We ran HSE on As1 O4 Sb1 (I41/a, #88) and found that its ω_max(Γ) of the simulation cell is 814.3 1/cm.
We ran r²SCAN on As1 N1 O1 (Cc, #9) and found that its ω_max(Γ) of the simulation cell is 1018 1/cm.